Simulation summary

HfSnS$_{4}$, atomically thin sheet; HSE06; VBM depth below vacuum: 7.27 eV
WMoSeTe$_{3}$, atomically thin sheet; r2SCAN (remark: doubtful); VBM depth below vacuum: 4.88 eV